| Formula | Symmetry | Functional | Maximum refractive index over all polarization directions at a wavelength of 633 nm |
|---|---|---|---|
| Ba3SrTa2O9 | P63/mmc | r2SCAN with the gap of HSE06, with independent particles | 1.96 |
| cubic potassium tantalate | - | r2SCAN with the gap of HSE06, with independent particles | 2.17 |